First-principles data

Within r²SCAN, Ag8Hg3MnGe4O16 (Imm2) is found to have a density of 7.28 g/cm³, a cohesive energy of 3.66 eV/atom and a states at Fermi level of 0.06 per eV per atom. ordered Mg0.4Cd0.2Zn0.4S (I-4m2) was studied in r²SCAN, where its density equals 3.43 g/cm³, its energy above competing phases equals 26 meV/atom and its cohesive energy equals 3.42 eV/atom.